Simulation summary

Within DFT (r2SCAN), a selenium atom occupying a nitrogen lattice site (Se(N)) (next to 4 W) in TaWN2 [P3m1] (25% Se substitution) is found to have a cell length a of 3.090 angstrom, a lattice parameter c of 13.45 angstrom, an average distance from the impurity site to the 4 nearest atoms of 2.506 angstrom and a relative variation of the volume per atom of 12.41 %. Within DFT (r2SCAN), Pt4Co [I4/m] is found to have a cell length a of 6.141 angstrom, a lattice parameter c of 3.899 angstrom, a density of 18.96 g cm⁻³, an average nearest-neighbor distance of 2.720 angstrom and a mean interatomic distance between cobalt and its 12 nearest neighbouring atoms of 2.743 angstrom. An antimony atom occupying a tellurium lattice site (Sb(Te)) (site 1 of 3) in ordered Mg0.5Cd0.5S0.5Te0.5 [P3m1] (substituted fraction x = 1/12) was studied in DFT (r2SCAN), where its cell length a equals 4.327 angstrom, its lattice parameter c equals 21.37 angstrom, its average distance from the impurity site to the 4 nearest atoms equals 2.758 angstrom and its relative variation of the volume per atom equals -0.233 %. A hydrogen atom occupying a nitrogen lattice site (H(N)) (next to 5 Sc and 1 Ti) in Sc3TiN4 [Cmmm] (substituted fraction x = 1/16) was studied in DFT (r2SCAN), where its cell length a equals 6.267 angstrom, its b-axis lattice constant equals 8.860 angstrom, its lattice parameter c equals 3.121 angstrom, its average distance from the impurity site to the 6 nearest atoms equals 2.319 angstrom and its relative variation of the volume per atom equals 0.358 %. Within r2SCAN+rVV10, an arsenic atom occupying a sulfur lattice site (As(S)) (next to 2 Mo and 1 W) in ordered W0.25Mo0.75SSe [Imm2] (6.25% As substitution) is found to have a cell length a of 3.250 angstrom, a b-axis lattice constant of 25.54 angstrom, a lattice parameter c of 5.621 angstrom, an average distance from the impurity site to the 3 nearest atoms of 2.534 angstrom and a relative variation of the volume per atom of -0.239 %. A copper atom occupying a cadmium lattice site (Cu(Cd)) (site 2 of 3) in ordered Mg0.125Cd0.875O [P3m1] (substituted fraction x = 1/21) was studied in DFT (r2SCAN), where its cell length a equals 7.112 angstrom, its lattice parameter c equals 5.601 angstrom, its average distance from the impurity site to the 4 nearest atoms equals 1.973 angstrom and its relative variation of the volume per atom equals -1.454 %. Experimentally, BaB6 (Pm-3m) has a = 4.269 Å (simple cubic CsCl structure) and a density of 4.25 g/cm³ (X-ray density). Within DFT (r2SCAN), BaB6 [Pm-3m] is found to have a cell length a of 4.267 angstrom, a density of 4.321 g cm⁻³, an average nearest-neighbor distance of 1.954 angstrom and a smallest interatomic separation of 1.756 angstrom. Ti5Ir3 [P4/mmm] was studied in DFT (r2SCAN), where its cell length a equals 3.073 angstrom and its lattice parameter c equals 12.83 angstrom. Pt2PdGe [C2/m] was studied in DFT (r2SCAN), where its cell length a equals 7.790 angstrom, its b-axis lattice constant equals 7.916 angstrom, its lattice parameter c equals 5.467 angstrom, its density equals 15.52 g cm⁻³, its average nearest-neighbor distance equals 2.475 angstrom and its mean interatomic distance between palladium and its 13 nearest neighbouring atoms equals 2.850 angstrom. Within DFT (r2SCAN), a cadmium atom occupying an aluminum lattice site (Cd(Al)) (8-fold site) in ScCu4ZnAl2 [P4/mmm] (substituted fraction x = 1/8) is found to have a cell length a of 4.226 angstrom, a lattice parameter c of 6.263 angstrom, an average distance from the impurity site to the 8 nearest atoms of 2.643 angstrom and a relative variation of the volume per atom of 1.118 %. Within DFT (r2SCAN), Sc8As3PSe4 [R-3m] is found to have a cell length a of 7.692 angstrom and a lattice parameter c of 19.01 angstrom. Within DFT (r2SCAN), ordered GaP0.2As0.4Sb0.4 [I-4m2] is found to have a cell length a of 4.111 angstrom and a lattice parameter c of 29.04 angstrom. Measurements on RhAs2 (P21/c) find a density of 8.15 g/cm³ (CoSb2 type, X-ray density, X-ray diffraction). Within DFT (PBEsol), RhAs2 [P21/c] is found to have a cell length a of 6.065 angstrom, a b-axis lattice constant of 6.084 angstrom, a lattice parameter c of 6.163 angstrom, a density of 8.108 g cm⁻³, an average nearest-neighbor distance of 2.437 angstrom and a lattice angle β of the conventional cell of 114.4 deg. A gallium atom occupying a tin lattice site (Ga(Sn)) in TaFe2Sn [Fm-3m] (substituted fraction x = 1/8) was studied in DFT (r2SCAN) (remark: not the ground state), where its cell length a equals 6.176 angstrom, its average distance from the impurity site to the 8 nearest atoms equals 2.602 angstrom and its relative variation of the volume per atom equals -0.908 %. Within DFT (r2SCAN), a cadmium atom occupying a zinc lattice site (Cd(Zn)) in TiZnGa [P63/mmc] (16.7% Cd substitution) is found to have a cell length a of 4.252 angstrom, a lattice parameter c of 5.934 angstrom, an average distance from the impurity site to the 3 nearest atoms of 2.532 angstrom and a relative variation of the volume per atom of 2.764 %. Within r2SCAN+D3(BJ), a lead atom occupying an indium lattice site (Pb(In)) in ordered In0.125Ga0.875Se0.75S0.25 [P3m1] (substituted fraction x = 1/4) is found to have a cell length a of 3.748 angstrom, a lattice parameter c of 32.23 angstrom, an average distance from the impurity site to the 4 nearest atoms of 2.754 angstrom and a relative variation of the volume per atom of 0.603 %. Within DFT (PBEsol), EuMg2Si2 [Fmmm] is found to have a cell length a of 6.069 angstrom, a b-axis lattice constant of 6.073 angstrom, a lattice parameter c of 11.27 angstrom, a density of 4.104 g cm⁻³, an average nearest-neighbor distance of 2.676 angstrom and a mean interatomic distance between silicon and its 5 nearest neighbouring atoms of 2.632 angstrom. Cd5ZnSTe5 [Pmm2] was studied in hybrid DFT (HSE06), where its cell length a equals 4.512 angstrom, its b-axis lattice constant equals 4.512 angstrom and its lattice parameter c equals 19.13 angstrom. Pt substituting for Ti in L12 TiPd3 [Pm-3m] (1 in 8) was studied in DFT (r2SCAN), where its cell length a equals 3.903 angstrom, its average distance from the impurity site to the 12 nearest atoms equals 2.796 angstrom and its relative variation of the volume per atom equals 0.364 %. Within hybrid DFT (HSE06), a zirconium atom occupying a tin lattice site (Zr(Sn)) in ilmenite CdSnO3 (25% Zr substitution) is found to have a cell length a of 5.485 angstrom, a lattice parameter c of 15.04 angstrom, an average distance from the impurity site to the 6 nearest atoms of 2.106 angstrom and a relative variation of the volume per atom of 0.615 %. Within DFT (r2SCAN), a beryllium atom occupying an aluminum lattice site (Be(Al)) (site 2 of 3) in ordered Ga0.4Al0.6P0.2As0.8 [R3m] (substituted fraction x = 1/21) is found to have a cell length a of 3.972 angstrom, a lattice parameter c of 48.66 angstrom, an average distance from the impurity site to the 4 nearest atoms of 2.289 angstrom and a relative variation of the volume per atom of -0.775 %. KNa2AsI6 [R3] was studied in DFT (r2SCAN), where its cell length a equals 7.969 angstrom and its lattice parameter c equals 21.80 angstrom. A lead atom occupying a hafnium lattice site (Pb(Hf)) in ferroelectric orthorhombic HfO2 (6.25% Pb substitution) was studied in DFT (r2SCAN), where its cell length a equals 5.264 angstrom, its b-axis lattice constant equals 5.042 angstrom, its lattice parameter c equals 5.076 angstrom, its average distance from the impurity site to the 7 nearest atoms equals 2.226 angstrom and its relative variation of the volume per atom equals 0.908 %. A copper atom occupying a zinc lattice site (Cu(Zn)) (14-fold site) in Ir4Zn3Si [I4/mmm] (substituted fraction x = 1/12) was studied in DFT (r2SCAN), where its cell length a equals 4.201 angstrom, its lattice parameter c equals 12.00 angstrom, its average distance from the impurity site to the 14 nearest atoms equals 2.766 angstrom and its relative variation of the volume per atom equals -0.290 %.